Formula & System & Functional & Remark & Result \\
\hline
an O vacancy in a stack of amorphous HfO2 between W(110) electrodes with 6.2 more O per nm² & 9.6 Å from the electrode's outer plane at interface 1, in the amorphous HfO2, at a site bonded to 3 Hf, 8.8×10¹³ per cm² & HSE06 & one site in one model; only metastable here; not checked against measurements & formation energy with the electron reservoir at the electrode Fermi level and O$_{2}$ molecules as the atomic reservoir 6.53 eV; O scavenging energy, site to electrode interstitial (negative if favorable) 7.11 eV; relocation energy of oxygen from this site to the nearest interface (negative if favorable) 2.78 eV \\
H on O's site in a stack of amorphous Al2O3 between Mo(110) electrodes with 6.2 more O per nm² & 1.0 Å from the electrode's outer plane at interface 1, at a site bonded to 1 Al + 3 Mo, 8.9×10¹³ per cm² & r2SCAN & one site in one model; not checked against measurements & formation energy with the electron reservoir at the electrode Fermi level and H$_{2}$ and O$_{2}$ molecules as the atomic reservoirs 3.39 eV \\
Al on N's site in a stack of monoclinic HfO2(010) between TiN(001) electrodes & 2.4 Å from the electrode's outer plane at interface 1, at a site bonded to 5 Ti, 9.4×10¹³ per cm² & r2SCAN & one site in one model; the defect moves or rebonds away from this site; not checked against measurements & formation energy at the electrode's Fermi level (against fcc Al and N2 molecules) 3.08 eV \\
an O vacancy in a stack of amorphous HfO2 between TaN(001) electrodes & 3.7 Å from the electrode's outer plane at interface 2, in the amorphous HfO2, at a site bonded to 3 Hf, 8.0×10¹³ per cm² & HSE06 & one site in one model; not checked against measurements & formation energy with the electron reservoir at the electrode Fermi level and O$_{2}$ molecules as the atomic reservoir 6.02 eV; O scavenging energy, site to electrode interstitial (negative if favorable) 5.49 eV; E$_{scav}$(O), this site → pre-existing V_N in the electrode (negative = exothermic) 4.48 eV; relocation energy of oxygen from this site to the nearest interface (negative if favorable) 1.88 eV \\
Al on N's site in a stack of amorphous HfO2 and amorphous SiO2 between TiN(001) electrodes with 1.7 more O per nm² & 2.3 Å from the electrode's outer plane at interface 1 (with the amorphous HfO2), at a site bonded to 5 Ti, 8.6×10¹³ per cm² & HSE06 & one site in one model; the defect moves or rebonds away from this site; includes another atom's leaving its site; includes a wider rearrangement of the stack; a hybrid's energy for a metal is a doubtful reference; not checked against measurements & formation energy at the electrode's Fermi level (against fcc Al and N2 molecules) 3.50 eV \\
substitutional N at the O site in an amorphous Al$_{2}$O$_{3}$ stack between TaN(001) electrodes with 4.8 extra O/nm² & 8.8 Å from the electrode's outer plane at interface 1, in the amorphous Al2O3, at a site bonded to 3 Al, 8.0×10¹³ per cm² & r2SCAN & one site in one model; a lone defect's would differ; not checked against measurements & formation energy with the electron reservoir at the electrode Fermi level and N$_{2}$ and O$_{2}$ molecules as the atomic reservoirs 4.29 eV \\
H interstitial in a Ti$_{3}$AlC(001)/amorphous HfO$_{2}$/Ti$_{3}$AlC(001) stack & 0.9 Å from the electrode's outer plane at interface 1, 7.2×10¹³ per cm² & r2SCAN & one site in one model; not checked against measurements & formation energy with the electron reservoir at the electrode Fermi level and H$_{2}$ molecules as the atomic reservoir -0.38 eV \\
an O vacancy in a stack of orthorhombic Hf0.5Zr0.5O2 between TiN(111) electrodes with 5.6 more O per nm² & 4.0 Å from the electrode's outer plane at interface 2, in the orthorhombic Hf0.5Zr0.5O2, at a site bonded to 2 Hf + 2 Zr, 6.3×10¹³ per cm² & HSE06 & one site in one model; includes a false magnetism of the electrode; far spins add noise; not checked against measurements & formation energy with the electron reservoir at the electrode Fermi level and O$_{2}$ molecules as the atomic reservoir 6.17 eV; O scavenging energy, site to electrode interstitial (negative if favorable) 7.25 eV; E$_{scav}$(O), this site → pre-existing V_N in the electrode (negative = exothermic) 1.72 eV; relocation energy of oxygen from this site to the nearest interface (negative if favorable) 2.32 eV \\
W on Al's site in a stack of amorphous Al2O3 between W(110) electrodes with 6.2 more O per nm² & 2.4 Å from the electrode's outer plane at interface 1, at a site bonded to 4 O, 8.8×10¹³ per cm² & r2SCAN & one site in one model; includes another atom's leaving its site; not checked against measurements & formation energy at the electrode's Fermi level (against bcc W and fcc Al) 5.42 eV \\
H in place of O in the a-SiO$_{2}$ stack between Ru(0001) electrodes, with an added 1.1 O/nm² & 10.3 Å from the electrode's outer plane at interface 1, in the amorphous SiO2, at a site bonded to 2 Si, 10.5×10¹³ per cm² & LAK & one site in one model; a lone defect's would differ; not checked against measurements & formation energy with the electron reservoir at the electrode Fermi level and H$_{2}$ and O$_{2}$ molecules as the atomic reservoirs 6.11 eV \\
O vacancy in a stack of monoclinic HfO$_{2}$(010) sandwiched between Mo(110) electrodes, with an excess of 5.6 O per nm² & 4.5 Å from the electrode's outer plane at interface 1, in the monoclinic HfO2, at a site bonded to 3 Hf, 9.4×10¹³ per cm² & HSE06 & one site in one model; not checked against measurements & formation energy with the electron reservoir at the electrode Fermi level and O$_{2}$ molecules as the atomic reservoir 6.38 eV; O scavenging energy, site to electrode interstitial (negative if favorable) 5.87 eV; relocation energy of oxygen from this site to the nearest interface (negative if favorable) 2.70 eV \\
Al-for-Ti substitution in a monoclinic ZrO$_{2}$(010) stack with TiN(001) electrodes on both sides and 5.5 extra O per nm² & 1.0 Å from the electrode's outer plane at interface 1, at a site bonded to 5 N + 1 O, 9.2×10¹³ per cm² & HSE06 & one site in one model; the defect moves or rebonds away from this site; a hybrid's energy for a metal is a doubtful reference; not checked against measurements & formation energy at the electrode's Fermi level, against fcc Al and hcp Ti 1.43 eV \\
oxygen vacancy in Pt(111)/a-SiO$_{2}$/Pt(111) stack & 3.8 Å from the electrode's outer plane at interface 1, in the amorphous SiO2, at a site bonded to 2 Si, 9.9×10¹³ per cm² & LAK & one site in one model; includes a wider rearrangement of the stack; run without spin; not checked against measurements & formation energy with the electron reservoir at the electrode Fermi level and O$_{2}$ molecules as the atomic reservoir 4.91 eV; O scavenging energy, site to electrode interstitial (negative if favorable) 5.46 eV; relocation energy of oxygen from this site to the nearest interface (negative if favorable) 3.32 eV \\
interstitial F in a stack of amorphous HfO2 between Pt(111) electrodes & 1.9 Å from the electrode's outer plane at interface 1, 9.9×10¹³ per cm² & LAK & one site in one model; only metastable here; run without spin; not checked against measurements & formation energy with the electron reservoir at the electrode Fermi level and F$_{2}$ molecules as the atomic reservoir -2.62 eV \\
N on O's site in a stack of amorphous Ta2O5 between TiN(001) electrodes with 5.2 more O per nm² & 9.9 Å from the electrode's outer plane at interface 1, in the amorphous Ta2O5, at a site bonded to 2 Ta, 8.6×10¹³ per cm² & r2SCAN & one site in one model; not checked against measurements & formation energy with the electron reservoir at the electrode Fermi level and N$_{2}$ and O$_{2}$ molecules as the atomic reservoirs 3.94 eV \\